{"formula": "IrAlO4", "sg": "I41md", "xc": "MACE-MPA-0 (machine-learned potential)", "lowest optical phonon frequency at Γ (imaginary shown as negative) [cm^-1]": 137.4}
{"formula": "tetragonal Co4Ru5", "sg": "I4/mmm", "xc": "SevenNet-0 (machine-learned potential)", "Voigt–Reuss–Hill shear modulus [GPa]": 20.89, "aggregate Young's modulus Y (VRH) [GPa]": 60.79, "C11 [GPa]": 267.3, "C12 [GPa]": 198.3, "C13 [GPa]": 218.8, "C33 [GPa]": 228.6}
{"formula": "K2CdTiO4", "sg": "I-4", "xc": "r2SCAN+D3(BJ)-ATM", "electron effective mass [m_0]": 0.71}
{"formula": "RhCo4", "sg": "I4/m", "xc": "r²SCAN", "average DOS within approximately ±0.2 eV of the Fermi level [states/eV per atom]": 0.829, "spin polarization near the Fermi level [%]": -67.04, "maximum local spin moment [μ_B]": 1.941}
{"formula": "Kr", "sg": "P63/mmc", "case": "+2% uniaxial strain along [1-100], other dimensions held", "xc": "HSE06+D3", "calculated E_gap [eV]": 8.63, "experimental value": "unstrained Kr (solid): band gap 11.6 eV (between occupied and unoccupied single-particle bands)"}
{"formula": "tetragonal LaRhPdSbAs", "sg": "P4/nmm", "case": "(001) biaxial strain, ε∥ = -4.5%, ε⊥ = 0", "xc": "GGA-PBEsol", "remark": "doubtful", "average DOS within approximately ±0.2 eV of the Fermi level [states/eV per atom]": 0.374}
{"formula": "CrCo3", "sg": "Pm-3m", "xc": "MACE-MPA-0 (machine-learned potential)", "bulk modulus [GPa]": 198}
{"formula": "tetragonal La2Pd3CuAl4", "sg": "P-4m2", "xc": "vdW-DF-cx", "remark": "doubtful: it includes the strain energy of another functional's geometry", "E_form [eV/atom]": -0.70}